crystal, space group, case, method, remark, ionization potential [eV]
Cs2BaCd2Se4, C2/m, "(010) surface, 6.7 Å film", HSE06 hybrid DFT, -, 3.82
Cu1 O4 S1, -, "neutral oxygen vacancy (2-fold site) in a sheet, supercell size: 24 atoms", HSE06 hybrid DFT, doubtful, 8.68